{"formula": "SiH2I2 adsorbed on Ni/Si-terminated NiSi(111) precovered with 2.6 Si per nm²", "case": "1.16 nm² cell", "xc": "rev-vdW-DF2", "remark": "this method missed its lab check on clean surfaces; an adsorbed state may be short-lived; it binds differently on the clean surface", "adsorption energy difference from the bare surface (positive if weaker) [eV]": 0.07}
{"formula": "H2* on Br-precovered Mo(110), 3.6 Br nm⁻²", "case": "periodic surface cell of 1.12 square nanometres", "xc": "optB88-vdW//rev-vdW-DF2", "remark": "the same calculation in rev-vdW-DF2 missed its lab check on clean surfaces; it may split as it lands", "adsorption energy difference from the bare surface (positive if weaker) [eV]": 0.02}
{"formula": "H2 on Ru(0001) with 3.9 preadsorbed C2H5 per nm²", "case": "periodic surface cell of 1.02 square nanometres", "xc": "optB88-vdW//rev-vdW-DF2", "remark": "the same calculation in rev-vdW-DF2 missed its lab check on clean surfaces; an adsorbed state may be short-lived; it may split as it lands", "adsorption energy difference from the bare surface (positive if weaker) [eV]": 0.04}
{"formula": "Rh(C2H4)2(acac) adsorbed on Rh(111) precovered with 23.5 B per nm²", "case": "1.57 nm² cell, acac: acetylacetonate", "xc": "r2SCAN+rVV10//rev-vdW-DF2", "remark": "the same calculation in rev-vdW-DF2 missed its lab check on clean surfaces; an adsorbed state may be short-lived; it may split as it lands; the layer has a lower arrangement that the search missed; the search may have missed a lower arrangement of the layer; the slab's lower magnetic state isn't used; it binds differently on the clean surface", "adsorption energy difference from the bare surface (positive if weaker) [eV]": 0.94}
{"formula": "Ir(CH2CHCH2)2 on Ir(111) with 3.7 preadsorbed CH3C per nm²", "case": "periodic surface cell of 1.61 square nanometres", "xc": "r2SCAN+rVV10//rev-vdW-DF2", "remark": "the same calculation in rev-vdW-DF2 missed its lab check on clean surfaces; the clean surface's cell may differ in width", "adsorption energy difference from the bare surface (positive if weaker) [eV]": 0.87}
{"formula": "NiCp adsorbed on Al/Ni-terminated NiAl(110) precovered with 3.7 I per nm²", "case": "periodic surface cell of 1.64 square nanometres", "xc": "rev-vdW-DF2", "remark": "this method missed its lab check on clean surfaces; the clean surface's cell may differ in width", "adsorption energy difference from the bare surface (positive if weaker) [eV]": -0.12}
{"formula": "Cl-precovered (10.3 atoms/nm²), Si-terminated C54-TiSi2(111) with adsorbed TiCl4", "case": "periodic surface cell of 1.36 square nanometres", "xc": "optB88-vdW//rev-vdW-DF2", "remark": "the same calculation in rev-vdW-DF2 missed its lab check on clean surfaces; the surface itself rearranges; the layer rearranges into a lower form than its reference; it may split as it lands; may include a further rebuilding of the surface; it binds differently on the clean surface", "adsorption energy difference from the bare surface (positive if weaker) [eV]": 0.17}
{"formula": "SiHCl3 adsorbed on the O-precovered (12.1 nm⁻²), Si-terminated (112) surface of tetragonal MoSi2", "case": "periodic surface cell of 1.24 square nanometres", "xc": "optB88-vdW//rev-vdW-DF2", "remark": "the same calculation in rev-vdW-DF2 missed its lab check on clean surfaces; the surface itself rearranges; the layer has a lower arrangement that the search missed; may include a further rebuilding of the surface; it binds differently on the clean surface", "adsorption energy difference from the bare surface (positive if weaker) [eV]": -0.16}
{"formula": "atomic Al adsorbed on Al-terminated θ-CuAl2(001) precovered with 2.7 dmap per nm²", "case": "1.83 nm² cell, dmap: 1-dimethylamino-2-propoxide", "xc": "optB88-vdW//rev-vdW-DF2", "remark": "the same calculation in rev-vdW-DF2 missed its lab check on clean surfaces; the surface itself rearranges; the search may have missed a lower arrangement of the layer; the clean surface's cell may differ in width", "adsorption energy difference from the bare surface (positive if weaker) [eV]": 0.27}